Formula  Case  Functional  Remark  Common logarithm of the forward reaction rate coefficient (per second, from the adsorbed state) at 250 °C
methylated a-SiO2 representing SiOCH, with surface densities of 2.8 nm⁻² for Si-CH3 and 1.4 nm⁻² for OH  reaction OH* + APTES → C9H22NO3Si* + H2O (APTES = (3-aminopropyl)triethoxysilane), 1.45 nm² cell, gas at 10 Pa  transition-state theory on optB88-vdW//r²SCAN+rVV10  r2SCAN+rVV10 missed its lab check on sticking probabilities; one patch of a glass that a learned potential made; the slab may have a lower form; with estimated vibrations  -4.0